Computed values

| crystal | system | theory | remark | total cross section for ionization by electron impact at 70 eV [Å²] | total cross section for ionization by electron impact at 100 eV [Å²] | total cross section for ionization by electron impact at 200 eV [Å²] | total cross section for ionization by electron impact at 500 eV [Å²] | total cross section for ionization by electron impact at 1000 eV [Å²] |
|---|---|---|---|---|---|---|---|---|
| gaseous CrO2(NEtMe)2 | name: bis(ethylmethylamido)dioxochromium | binary-encounter-Bethe (BEB) theory on G0W0 levels//ωB97X-D3(BJ) | not checked against measurements | 29.0 | 28.8 | 23.6 | 14.2 | 8.68 |
| gaseous SeMe(OSiMe3) | name: methyl(trimethylsiloxo)selenium | binary-encounter-Bethe (BEB) theory on G0W0 levels//ωB97X-D3(BJ) | not checked against measurements | 22.2 | 21.3 | 16.6 | 9.56 | 5.75 |
| gaseous CoCl2(tmeda) | name: dichloro(tetramethylethylenediamine)cobalt | binary-encounter-Bethe (BEB) theory on G0W0 levels//ωB97X-D3(BJ) | not checked against measurements | 31.7 | 31.3 | 25.6 | 15.4 | 9.47 |
| gaseous TeH(SMe) | name: hydrido(methanethiolato)tellurium | binary-encounter-Bethe (BEB) theory on G0W0 levels//ωB97X-D3(BJ) | not checked against measurements | 13.2 | 12.2 | 8.96 | 4.96 | 2.93 |
| gaseous WO2(NH2) | name: amidodioxotungsten | binary-encounter-Bethe (BEB) theory on G0W0 levels//ωB97X-D3(BJ) | not checked against measurements | 10.5 | 10.5 | 8.80 | 5.40 | 3.33 |
| gaseous Mo(CO)6 | name: hexacarbonylmolybdenum | binary-encounter-Bethe (BEB) theory on G0W0 levels//ωB97X-D3(BJ) | not checked against measurements | 23.2 | 23.5 | 19.8 | 12.2 | 7.56 |
| gaseous Si(OH)(OEt) | name: ethoxo(hydroxo)silicon | binary-encounter-Bethe (BEB) theory on G0W0 levels//ωB97X-D3(BJ) | not checked against measurements | 12.6 | 12.4 | 10.0 | 5.94 | 3.62 |
| gaseous AsMe2(NHtBu) | name: (tert-butylamino)dimethylarsine | binary-encounter-Bethe (BEB) theory on G0W0 levels//ωB97X-D3(BJ) | not checked against measurements | 25.3 | 24.3 | 18.9 | 10.9 | 6.54 |
| gaseous MoCl4(NCMe)2 | name: bis(acetonitrile)tetrachloromolybdenum | binary-encounter-Bethe (BEB) theory on G0W0 levels//ωB97X-D3(BJ) | not checked against measurements | 35.3 | 33.7 | 26.1 | 15.1 | 9.07 |
| gaseous TiCl2(NEtMe) | name: dichloro(ethylmethylamido)titanium | binary-encounter-Bethe (BEB) theory on G0W0 levels//ωB97X-D3(BJ) | not checked against measurements | 21.7 | 21.0 | 16.6 | 9.70 | 5.87 |
| gaseous LaPhCl2 | name: dichloro(phenyl)lanthanum | binary-encounter-Bethe (BEB) theory on Hartree-Fock orbitals with an ωB97M-V threshold | not checked against measurements | 23.8 | 22.9 | 17.9 | 10.3 | 6.23 |
| gaseous RuCpEt(CO)2 | name: dicarbonyl(cyclopentadienyl)(ethyl)ruthenium | binary-encounter-Bethe (BEB) theory on G0W0 levels//ωB97X-D3(BJ) | not checked against measurements | 30.4 | 29.8 | 24.0 | 14.3 | 8.73 |
| gaseous Se(iPr)Cl | name: chloro(isopropyl)selenium | binary-encounter-Bethe (BEB) theory on G0W0 levels//ωB97X-D3(BJ) | not checked against measurements | 16.7 | 15.9 | 12.2 | 6.95 | 4.16 |
| gaseous ZnCl(NMe2) | name: chloro(dimethylamido)zinc | binary-encounter-Bethe (BEB) theory on G0W0 levels//ωB97X-D3(BJ) | not checked against measurements | 14.5 | 14.3 | 11.8 | 7.30 | 4.57 |